DFT results

Formula	Space group	Method	Quadrupole coupling size (Ti) [MHz]	Highest NQR line (Ti) [MHz]	Field gradient Vzz (Ag) [×10²¹ V/m²]	Field gradient's asymmetry (Ag)
HfTiAg	P4/nmm	r2SCAN	20.7	4.43	-4.73	0.01